## SnHfTe4 (Cmc21, no. 36)
r²SCAN+rVV10 results
NN Te–Te separation: 2.74 angstrom
shortest Sn–Te bond length: 2.83 angstrom
shortest Hf–Te bond length: 2.97 angstrom

## SnAsSe4 (C2/m, no. 12)
r²SCAN+rVV10 results
shortest As–Se bond length: 2.64 angstrom
shortest Sn–Se bond length: 2.68 angstrom